Calculated properties

TaRu (P4/nmm)
functional: r²SCAN
basal-plane resistivity scaling figure of merit (ρ0λ): 8.373 10⁻¹⁶ Ω m²
ρ0λ along c: 18.61 10⁻¹⁶ Ω m²

W2Si (P-3m1)
functional: r²SCAN
basal-plane resistivity scaling figure of merit (ρ0λ): 7.322 10⁻¹⁶ Ω m²
ρ0λ along c: 5.465 10⁻¹⁶ Ω m²